Compound & Space group & Functional & Theoretical band gap [eV] \\
\hline
Tl4TeSe5 & I4/m, no. 87 & HSE06 & 0.00 \\